{"compound": "amorphous In-Ga-O with In:Ga = 3:1", "system": "In atom (bonded to 6 O; 3.70 Å from the defect) at an O vacancy holding one H (charge +1; as H on metal; the missing O was bonded to 3 In and 1 Ga; nearest metals In at 2.1 Å, Ga at 2.2 Å, In at 2.2 Å, In at 2.5 Å and In at 3.4 Å)", "method": "HSE06 on r2SCAN geometries", "remark": "such values missed their lab check, which had only other elements; a learned potential made the glass", "nuclear quadrupole interaction constant C_Q(¹¹⁵In) [MHz]": 172}
{"compound": "alpha-aluminum oxide", "system": "Mn_Al defect, charge +1, spin 3/2, about C3 symmetry, nucleus: Al with 6 O at 1.84 to 2.02 Å, 3.57 Å from the atom with the most spin, mean of 3 alike", "method": "HSE06", "remark": "the isotropic part lacks core polarization", "smallest-magnitude principal value of the ²⁷Al hyperfine tensor [MHz]": 0.95, "principal ²⁷Al hyperfine coupling of second-largest magnitude [MHz]": 1.00, "principal ²⁷Al hyperfine coupling of largest magnitude [MHz]": 2.64}
{"compound": "abstraction reaction W(CH3)6 + CH3 → W(CH2)(CH3)5 + CH4 in the gas phase", "method": "transition-state theory with Eckart tunneling on ωB97M-V//ωB97X-D3(BJ)", "remark": "not checked against measurements", "log10 of the high-pressure-limit rate constant (cm³ molecule⁻¹ s⁻¹) at 100 °C": -17.3, "log10 of the high-pressure-limit rate constant (cm³ molecule⁻¹ s⁻¹) at 200 °C": -16.5, "log10 of the high-pressure-limit rate constant (cm³ molecule⁻¹ s⁻¹) at 300 °C": -15.9, "log10 of the high-pressure-limit rate constant (cm³ molecule⁻¹ s⁻¹) at 400 °C": -15.4}
{"compound": "monoclinic ZrO2", "space_group": "P21/c", "system": "Ge on Zr's site next to Nb on Zr's site, charge -2, spin 1/2, about C1 symmetry, nucleus: Zr with 7 O at 2.05 to 2.28 Å, 3.42 Å from the atom with the most spin", "method": "r2SCAN on HSE06 geometries", "remark": "hardly checked against measurements for such a metal; the isotropic part is numerically unsure by about 3 MHz; the isotropic part lacks core polarization; in a test radical the isotropic part was over 25% off the all-electron value", "a_iso(⁹¹Zr) [MHz]": -9.93}
{"compound": "pentatitanium trisilicide", "space_group": "P63/mcm", "system": "Mn5Si3-type structure, in tension along [0001], other stresses relaxed", "method": "r2SCAN", "remark": "run without spin, though a magnetic state lies lower at the highest stress", "strain perpendicular to both the pulling direction and [2-1-10] at 1% axial extension [%]": -0.1, "strain perpendicular to both the pulling direction and [2-1-10] at 2.5% axial extension [%]": -0.3, "strain perpendicular to both the pulling direction and [2-1-10] at 5% axial extension [%]": -0.6, "strain perpendicular to both the pulling direction and [2-1-10] at 7.5% axial extension [%]": -0.9}
{"compound": "gas-phase dissociative ionization e⁻ + Te(OH)(OtBu) → Te(OtBu) + OH⁺ + 2 e⁻", "method": "ωB97M-V//ωB97X-D3(BJ)", "remark": "not checked against measurements", "thermochemical reaction threshold ΔE(0 K) [eV]": 15.81}
{"compound": "Mn_1 on monolayer WS2", "method": "transition-state theory on PBEsol with r2SCAN+rVV10's prefactor", "remark": "the same calculation in r2SCAN+rVV10 missed its lab check on barriers; assumes that the spin changes freely along the path; functionals disagree on its spin", "single-path hopping rate in the most favorable direction at 25 °C [s⁻¹]": 380, "single-path hopping rate in the most favorable direction at 100 °C [s⁻¹]": 38000, "single-path hopping rate in the most favorable direction at 250 °C [s⁻¹]": 7e+06, "single-path hopping rate in the most favorable direction at 400 °C [s⁻¹]": 1.3e+08}
{"compound": "bare Ge(100), with buckled dimers (p(2×2))", "system": "reaction ZnEt* → Zn* + Et* (further dissociation; following ZnEt2 → ZnEt* + Et*; the grafted Zn is bonded to one Ge of the surface), 1.28 nm² cell", "method": "r2SCAN+rVV10", "remark": "not checked against measurements", "energy of the products relative to the reactants [eV]": -0.46}
{"compound": "gaseous ZrCl3(NiPr2)", "system": "name: trichloro(diisopropylamido)zirconium", "method": "ωB97X-D3(BJ)", "shortest centre–ligand Zr–Cl bond distance [angstrom]": 2.342, "max. central atom-ligand distance d(Zr-Cl) [angstrom]": 2.358, "Zr–N distance [angstrom]": 1.960, "bond angle ∠(Cl–Zr–Cl) [°]": 111, "chlorine–zirconium–nitrogen angle [°]": 108}
{"compound": "ZrSi2", "space_group": "Cmcm", "system": "Sc on Si's site, the lowest of the inequivalent sites", "method": "r2SCAN", "remark": "not checked against measurements", "solution energy of Sc relative to bulk Sc and bulk Si [eV]": 0.70}
{"compound": "a-In–Ga–Zn–O with cation ratio In:Ga:Zn = 3:1:1", "system": "In atom (bonded to 5 O and 1 H; to 5 O without the defect; 2.40 Å from the defect) at an O vacancy holding one H (charge -1; as H on metal; the missing O was bonded to 4 In; nearest metals In at 2.1 Å, In at 2.1 Å, In at 2.5 Å, In at 2.6 Å and In at 2.8 Å)", "method": "LAK on r2SCAN geometries", "remark": "such values missed their lab check, which had only other elements; a learned potential made the glass; it may ionize in a larger cell; metals trap two of the electrons, and in HSE06 such forms are almost never as stable as charge +1", "nuclear quadrupole interaction constant C_Q(¹¹⁵In) [MHz]": -248}
{"compound": "Zn-O bond cleavage in Zn(OH)(H2O)2-OZn(OH)(H2O)2 (a cluster model for In, Ga, Zn or Sn oxides such as IGZO or ITO) by aqueous H2SO4", "system": "3 further explicit waters, etchant at 1 mol/L, its parts already together, a path on which the metal first binds the new group", "method": "ωB97M-V/SMD//B3LYP-D4", "remark": "this method missed its lab check; the change with temperature is unreliable; the metal has fewer neighbors than in many solids, so may react far more easily than its film; the metal may hold too few waters; ωB97M-V's barriers on metals are below measured ones; forms with a further bridge, which can be much lower, were left out", "activation free energy at 80 °C (largest rise from the reactants or any earlier minimum) [kJ/mol]": 35.0, "log₁₀(k_TST/s⁻¹) per bond (80 °C, [preassociated etchant] = 1 M)": 7.7}
{"compound": "IGZO", "space_group": "P2/m", "system": "Vac_Ga-Hf_In complex, with its cations ordered, on the In site with 6 O neighbours at a mean 2.19 Å, net spin 3 μB at charge +3 and 2 μB at charge +2", "method": "DD-r2SCAN", "remark": "the same atoms are lower as another defect; the spin is unsure; an unsure charge correction; such values missed their lab check", "vertical emission energy for radiative capture of an electron by the defect in charge state +3 [eV]": 1.56, "vertical optical transition energy for electron ionization at q = +2 [eV]": 4.01, "vertical emission energy for recombination of a valence band hole with the defect in charge state +2 [eV]": 0.07, "vertical photoionization energy for hole emission from charge state +3 [eV]": 2.52}
{"compound": "RhCl adsorbate on the RhAl(110) slab with mixed Al–Rh termination and a pre-existing adlayer of 7.9 CH units per nm²", "system": "1.01 nm² cell", "method": "rev-vdW-DF2", "remark": "the surface itself rearranges; the search may have missed a lower arrangement of the layer", "net Bader charge of the adsorbate [e]": -1.29, "ΔΦ_ads [eV]": 0.27, "largest harmonic frequency of the adsorbed species [cm^-1]": 279}
{"compound": "regular Hf atom (as a self-trapping site) near the interface of amorphous HfO2 on amorphous SiO2", "system": "0.9 Å into the amorphous HfO2 from interface 2, at a site bonded to 5 O", "method": "HSE06", "remark": "one site in one model; shallow levels aren't counted", "thermodynamically stable charge state for all Fermi levels in the gap of amorphous HfO2 [e]": 0.00}
{"compound": "polar orthorhombic hafnia", "space_group": "Pca21", "system": "F_O-C_O complex, charge +2, spin 1/2, on the O site with 3 Hf at a mean 2.10 Å and the O site with 3 Hf at a mean 2.10 Å, about C1 symmetry, nucleus: Hf with 6 O at 2.09 to 2.30 Å and 1 C at 2.23 Å, 2.23 Å from the atom with the most spin", "method": "r2SCAN on HSE06 geometries", "remark": "the electron may be partly the host's own", "Voronoi atomic spin population ρ [electrons]": 0.042}
{"compound": "Pt(111) surface with a 1/4 ML (2×2) oxygen overlayer in fcc hollow sites", "system": "C atom (in C9H9O3Ru; bonded to 2 H, C and Ru; C-C 1.44 Å, C-Ru 2.21 Å) of the adsorbed product of the step Ru(dmbd)(CO)3 → C9H9O3Ru* + H* (Ru(dmbd)(CO)3 dissociates at a C-H bond of one of the diene's methyls; dmbd = 2,3-dimethylbutadiene), coverage 0.94 per nm²", "method": "PBEsol ΔSCF on r2SCAN+rVV10 geometries", "remark": "not checked against measurements; the program warned about the relaxation's electronic state; the product may have lower forms", "core-level C 1s binding-energy shift (relative to C bonded to 2 H, C and Ru in gaseous Ru(dmbd)(CO)3, after adding the adsorbate-free surface's work function) [eV]": -0.79}
{"compound": "alpha-quartz germania", "system": "H_i defect, charge +1, C1 symmetry, local vibrational mode: the highest of 3, mainly a stretch of O-H", "method": "RPBE at r2SCAN's lattice", "remark": "rough, as the stretch pulls hard on its neighbours", "harmonic wavenumber [cm^-1]": 3216}
{"compound": "a-In–Ga–Zn–O with cation ratio In:Ga:Zn = 3:1:2", "system": "O atom (bonded to 1 In and 2 Ga; to 2 In and 2 Ga without the defect; 2.60 Å from the defect) at an O vacancy (charge +2; the missing O was bonded to 1 In, 2 Ga and 1 Zn; nearest metals Zn at 2.2 Å, Ga at 2.3 Å, Ga at 2.4 Å, In at 2.5 Å and Zn at 3.4 Å)", "method": "r2SCAN", "remark": "not checked against measurements; a learned potential made the glass; without the cell's charged background, about 0.2 eV higher per unit of positive charge; with the core hole its sign may differ", "O 1s binding energy shift in the initial-state approximation, relative to the O mean in the pristine film [eV]": 0.54, "defect-induced initial-state shift in the O 1s binding energy of the same atom [eV]": 0.15}
{"compound": "a-In–Ga–Zn–O with cation ratio In:Ga:Zn = 10:1:1", "system": "O atom (neighbours In at 1.97 Å (which has 5 O), In at 2.10 Å (6 O), In at 2.20 Å (5 O)), defect-free, quenched sample 5, 1 eV broadening, energy scale calibrated to ZnO's measured peak", "method": "r2SCAN with a full core hole", "remark": "such values missed their lab check; a learned potential made the glass", "O K-edge XANES onset energy at σ = 0.25 Mb [eV]": 530.76, "center of gravity of the O K-edge absorption from 528 to 548 eV [eV]": 538.69, "O K-edge XAS peak position (1st of 3 peaks) [eV]": 532.4, "energy of the 2nd of 3 maxima in the oxygen K-edge X-ray absorption spectrum [eV]": 538.8, "oxygen K-edge NEXAFS peak position (3rd peak out of 3) [eV]": 545.0}
{"compound": "the first intermediate in the aqueous cleavage of the Si-N bond of Si(OH)3-NHSi(OH)3 (a cluster model of silicon nitride) by HF2⁻ with NH4⁺", "system": "3 further explicit waters, etchant at 1 mol/L, its parts already together, associative path; at this point: adduct", "method": "ωB97M-V/SMD//B3LYP-D4", "Wiberg bond index (WBI) for the Si-N bond to the departing group": 0.73, "net atomic charge of the silicon centre from intrinsic atomic orbitals [e]": 1.87, "IAO-derived partial atomic charge on the N being displaced [e]": -1.22, "Si-F Wiberg bond order (new bond)": 0.49}
{"compound": "post-reaction complex of the ligand exchange Nb(CH3)3F2 + Al(CH3)3 → Nb(CH3)4F + Al(CH3)2F in the gas phase", "system": "singlet", "method": "r2SCAN-D4//ωB97X-D3(BJ)", "remark": "not checked against measurements", "enthalpy at 298 K with respect to the infinitely separated reactants [kJ/mol]": -74.4}
{"compound": "bare tetragonal SrTiO3(001), TiO2-ended", "system": "ordered monolayer of C6H6O (R-OH → RO* + H*, R = phenyl, H* on a surface anion), 4.95 molecules per nm², 3 per cell", "method": "BEEF-vdW on rev-vdW-DF2 geometries", "remark": "this kind of calculation missed its lab check; such changes were mostly too negative", "ΔΦ (vacuum level shift, no band bending) [eV]": -0.45}
{"compound": "β-Si3N4(0001) surface with 6.0 NH2/nm² and 6.0 NH/nm²", "system": "reaction N-H* + N-Sn(NMe2)3* → (N)2Sn(NMe2)2* + HNMe2 (later ligand exchange; following N-H* + Sn(NMe2)4 → N-Sn(NMe2)3* + HNMe2; the grafted Sn is bonded to one NH of the surface), 1.50 nm² cell", "method": "HSE06-D3(BJ)//r2SCAN+rVV10", "remark": "not checked against measurements; may be largely strain", "E(separated products) − E(initial state) [eV]": 0.56, "reaction energy with the products still adsorbed [eV]": 0.25, "desorption energy of the gas-phase product [eV]": 0.31}